First-principles data

Q: What does r2SCAN meta-GGA give for SnNa<sub>5</sub>As<sub>3</sub> in #14?
A: The Sn 5s orbital occupancy per atom is 1.3, the occupied Sn 5s band center relative to the valence band maximum is -7.67 eV, the Sn 5p orbital occupancy per atom is 2.4, the As 4s orbital occupancy per atom is 1.7, the occupied As 4s band center relative to the valence band maximum is -9.66 eV and the As 4p orbital occupancy per atom is 4.3.

Task: estimate the r2SCAN meta-GGA result for IrRu<sub>2</sub>Sc<sub>3</sub> in #123.
Answer: mean atoms-in-molecules (AIM) charge on Sc 1.53 e, mean atoms-in-molecules (AIM) charge on Ru -1.46 e and mean atoms-in-molecules (AIM) charge on Ir -1.66 e

Task: estimate the r2SCAN meta-GGA result for TlKSiF<sub>6</sub> in #149.
Answer: mean atoms-in-molecules (AIM) charge on K 0.91 e, mean atoms-in-molecules (AIM) charge on Tl 0.93 e, mean atoms-in-molecules (AIM) charge on Si 3.41 e and mean atoms-in-molecules (AIM) charge on F -0.87 e

Task: estimate the r2SCAN meta-GGA result for Cd<sub>2</sub>Na<sub>2</sub>TeO<sub>6</sub> in #12.
Answer: hole effective mass at 16° from the normal to the bc plane 5.2 mₑ, m*<sub>h</sub>,b 9.1 mₑ and m* of holes at 16° from the c-axis 19 mₑ

Task: estimate the r2SCAN+rVV10 result for ordered Cd<sub>0.5</sub>Zn<sub>0.5</sub>Te in #115.
Answer: E<sub>form</sub> -0.51 eV atom⁻¹

Q: What does r2SCAN+U give for SrCoIrO6 in P312?
A: The mean atomic volume is 13.1 A^3/atom.

Q: What does r2SCAN meta-GGA give for Al<sub>3</sub>Ir<sub>2</sub>NiSc<sub>3</sub> in #189?
A: The plasma energy is 4.13 eV, the root-mean-square Fermi velocity is 4.40 ×10⁵ m/s, the product of resistivity and mean free path is 13.7 ×10⁻¹⁶ Ω m², the lowest plasma frequency ω<sub>p</sub> is 2.67 eV, the ω<sub>p</sub>,max is 6.07 eV and the ρλ product along the best axis is 6.40 ×10⁻¹⁶ Ω m².

Task: estimate the r2SCAN meta-GGA result for ZrNi<sub>2</sub>Na<sub>2</sub>S<sub>4</sub> in #2.
Answer: mean atoms-in-molecules (AIM) charge on Na 0.87 e, mean atoms-in-molecules (AIM) charge on Ni 0.42 e, mean atoms-in-molecules (AIM) charge on Zr 2.10 e and mean atoms-in-molecules (AIM) charge on S -1.17 e